Calculated properties

Calculations on ordered Cu2ZnHf0.5Ti0.5Se4 [C2, No. 5] with RPBE (remark: doubtful: it includes the strain energy of another functional's geometry) yield a mixing energy relative to Cu2ZnHfSe4 and Cu2ZnTiSe4 in the I-4 structure of 0.673 meV/atom.